Computed values

Al$_{2}$Fe$_{3}$Si$_{3}$ (space group No. 2), Hf$_\text{Fe}$ (12-fold site), 1-in-12 replacement; AM05 (remark: doubtful: it includes the strain energy of another functional's geometry); substitution energy: 3.76 eV